Within DFT-r2SCAN, GaAl3P3Sb (Cm, monoclinic) is found to have a calculated band gap of 0.7 eV.
Within DFT-HSE06, Cd3Ag3Al2 (P-62m) is found to have a density of states within about 0.2 eV of the Fermi energy of 0.214 states/eV per atom.
BaAg2SnS2Se2 (C2) (+2% biaxial strain in the (001) plane, other dimensions held) was studied in DFT-PBEsol, where its E_strained − E_unstrained equals 4.871 meV atom⁻¹ and its average in-plane normal stress (+ tensile, − compressive) equals 1.428 GPa.
TaVPd2 (P4mm, tetragonal) was studied in PET-OMat-S (machine-learned potential), where its V/N equals 16 Å3/atom.